Computed values

RPBE on rescaled r2SCAN geometries run on additional He atom in a-WSi2, mean over cells, most stable site half filled in equilibrium with ideal He gas (remark: not checked against measurements; a most stable site has a host atom moved to another place, and a lower one may have been missed; a learned potential made the glass) finished: lg(p_gas/bar) at 25 °C = 28.9, lg(p_gas/bar) at 100 °C = 24.3, lg(p_gas/bar) at 400 °C = 16.2
binary-encounter-Bethe (BEB) theory on G0W0 levels//ωB97X-D3(BJ) run on gaseous ZnCl, name: zinc monochloride (remark: not checked against measurements) finished: σ_ion (total, electron impact, 70 eV) = 6.95 Å², σ_ion (total, electron impact, 100 eV) = 6.75 Å², σ_ion (total, electron impact, 200 eV) = 5.54 Å², σ_ion (total, electron impact, 500 eV) = 3.53 Å², σ_ion (total, electron impact, 1000 eV) = 2.26 Å²
DFT (PBEsol) run on β-Si3N4(0001) with NH2 and NH coverages of 6.0 and 6.0 nm⁻², band of the N-H stretch of weakly hydrogen-bonded NH2 bonded to Si (one mode per cell) at the reacting site after the step N-H* + HfI4 → N-HfI3* + HI, 1.5 nm² surface cell (remark: not checked against measurements; the product may have lower forms) finished: infrared intensity per cell for polarization perpendicular to the surface = 26 km/mol
ωB97M-V//r2SCAN+rVV10 run on α-cristobalite SiO2(101) with 4.9 Q3 silanols (single Si-OH) per nm², reaction O-Cu(acac)* + HCOOH → O-Cu(O2CH)* + Hacac (co-reactant's ligand exchange; following O-H* + Cu(acac)2 → O-Cu(acac)* + Hacac; the grafted Cu is bonded to one O of the surface), 1.63 nm² supercell (remark: r2SCAN+rVV10 missed its lab check on barriers; a higher saddle may lie on the way) finished: Ea from the adsorbed state = 1.09 eV, transition-state energy relative to the separated reactants = 0.07 eV, reverse activation barrier measured from the adsorbed final state = 0.29 eV, max(Ej − Ei) over all states i and later states j of the reaction path, including the desorbed state = 2.09 eV
PBEsol ΔSCF on r2SCAN+rVV10 geometries run on clean NiSi(010) (Pnma setting, b the shortest axis), C atom (bonded to H and 2 C) of intact adsorbed Ru(EtCp)2, surface coverage 0.44 nm⁻² (remark: not checked against measurements; the thin slab distorts; the surface is metastable, as it has a lower form; partly dissociated, with a bond stretched by over 18%) finished: ΔEB(C 1s) after adding the work function Φ of the adsorbate-free surface, relative to C bound to H, 2 C and Ru in gaseous (EtCp)2Ru (1.43, 1.43 and 2.18 Å from its non-H neighbors) = -1.13 eV
RPBE//rev-vdW-DF2 run on the reaction HCl* → Cl* + H* on Si-terminated MnP-type RhSi(011) (axes b < a < c) precovered with 8.8 Cl per nm², 1.58 nm² cell (remark: not checked against measurements) finished: reaction energy at infinite separation of the adsorbed species = -0.42 eV
HSE06 (partly with r2SCAN force constants) + T-matrix and Boltzmann transport run on 4H-SiC, H(C), 4H, C k site, -1 charge state, off-center H, free-carrier scattering neglected, defect concentration 1×10²⁰ cm⁻³, directionally averaged (remark: the same calculation in r2SCAN missed its lab check on dopants that give free carriers; the defect's scattering is probably a little low; from a small supercell, whose images affect the defect strongly; rough, as an atom is too loosely held to be harmonic) finished: reduction in lattice thermal conductivity at room temperature = 80 %, defect-induced thermal resistivity at room temperature = 8.4 m K/kW
HSE06 hybrid DFT run on wurtzite AlN (P63mc), Zr on Al's site next to a vacancy of Al, charge -1, spin 1/2, about C1 symmetry, nucleus: N with 3 Al at 1.87 to 1.89 Å, with the most spin finished: ¹⁴N isotropic hyperfine coupling constant = 29.0 MHz, dipolar hyperfine coupling T of ¹⁴N (A∥ = A_iso + 2T) = 37.8 MHz, CQ(¹⁴N) = 5.54 MHz, EFG asymmetry (Vxx − Vyy)/Vzz = 0.03, net unpaired spin inside the atomic Voronoi polyhedron = 0.837 electrons, net s-electron spin within the atom's projector augmented-wave sphere = 0.021 electrons
one-shot HSE06 on r2SCAN+rVV10 orbitals and geometries run on anatase TiO2 (101) (bulk I41/amd, free-standing slab, 6 cation layers), 2×1 supercell, non-passivated, 1 La_Ti and 1 F_O in each 39 Å² cell, dopants placed in the interior (middle) layers (remark: not checked against measurements) finished: solution energy (taking up hexagonal La2O3 and HF and giving off rutile TiO2 and H2O) = 0.915 eV per La
B3LYP-D4/C-PCM run on second intermediate in the aqueous cleavage of the Ge-O bond of GeF3-OSi(OH)3 (a cluster model of a silicate of Ge) by HF, 3 further explicit waters, etchant at 1 mol/L, associative path; at this point: adduct finished: Ge–O distance to the leaving group = 1.832 Å
HSE06 hybrid DFT run on Si-I, In(Si)-Se(Si) associate, spin magnetic moments of 0 and 1 μB in charge states +1 and 0, respectively finished: configuration coordinate displacement ΔQ for the +1/0 transition = 1.30 amu^½ Å, largest single-atom relaxation between charge states +1 and 0 = 0.09 Å
transition-state theory with Eckart tunneling on PBE0-D3(BJ)//ωB97X-D3(BJ) run on gas-phase protolysis Ti(CH3)2Cp2 + CH3OH → Ti(CH3O)(CH3)Cp2 + CH4 (remark: the same calculation in ωB97M-V missed its lab check on rates) finished: log10 k at 100 °C (high-pressure limit, k in cm³ molecule⁻¹ s⁻¹) = -24.5, log10 k at 200 °C (high-pressure limit, k in cm³ molecule⁻¹ s⁻¹) = -22.6, log10 k at 300 °C (high-pressure limit, k in cm³ molecule⁻¹ s⁻¹) = -21.3, log10 k at 400 °C (high-pressure limit, k in cm³ molecule⁻¹ s⁻¹) = -20.4